DFT results

Formula; Symmetry; System; Method; Result
zinc-blende AlP; F-43m; +2% biaxial strain in the (111) plane; PET-OMat-S (machine-learned potential); "energy difference ΔE with respect to the unstrained lattice 9.361 meV per atom; avg. in-plane stress (+ = tension) 3.481 GPa"
monoclinic silicon(IV) oxide; Cc, monoclinic; -4.5% axial strain in the [100] direction; PET-OMAD-S (machine-learned potential); "energy difference ΔE with respect to the unstrained lattice 4.546 meV per atom; uniaxial stress (+ tensile, − compressive) -2.199 GPa"
YSc4N5; R-3m; -4.5% biaxial strain in the (0001) plane, other dimensions held; GGA-PBEsol; "energy difference ΔE with respect to the unstrained lattice 83.87 meV per atom; avg. in-plane stress (+ = tension) -27.48 GPa"
InGaAl2P4; R3m; -1% biaxial strain in the (0001) plane; GGA-PBEsol; "energy difference ΔE with respect to the unstrained lattice 2.352 meV per atom; avg. in-plane stress (+ = tension) -1.771 GPa"
cubic iridium(IV) oxide; Pa-3, cubic; under biaxial strain of +2% in the (111) plane; PW91; "energy difference ΔE with respect to the unstrained lattice 13.47 meV per atom; avg. in-plane stress (+ = tension) 10.41 GPa"
MnP-type palladium monosilicide; -; under biaxial strain of -1.5% in the (001) plane; PET-OMAD-S (machine-learned potential); "energy difference ΔE with respect to the unstrained lattice 4.258 meV per atom; avg. in-plane stress (+ = tension) -3.149 GPa"
monoclinic CrTiHf2N4; P2/m, monoclinic; under biaxial strain of +1.5% in the (100) plane, other dimensions fixed; PET-OMat-S (machine-learned potential); "energy difference ΔE with respect to the unstrained lattice 8.192 meV per atom; avg. in-plane stress (+ = tension) 8.274 GPa"
8H-ZnS; P63mc; -3% biaxial strain in the (0001) plane; GGA-PBEsol; "energy difference ΔE with respect to the unstrained lattice 18.59 meV per atom; avg. in-plane stress (+ = tension) -5.172 GPa"